[r²SCAN] orthorhombic Sr₇GeN₆ [Pbcn]: K_0 = 67 GPa
[r²SCAN+U+rVV10] tetragonal Rb₂WOCl₅ [I4mm]: formation energy per atom = -1.81 eV/atom
[r²SCAN] hexagonal DyCuIn [P6̄2m]: wavelength of the reflectance dip = 410 nm, R_min at the reflectivity dip = 44 %
[r²SCAN] Y7S8 [Fm-3m]: Re(ε) at 633 nm = -2.8, imaginary relative permittivity (2nk) at 633 nm = 1.3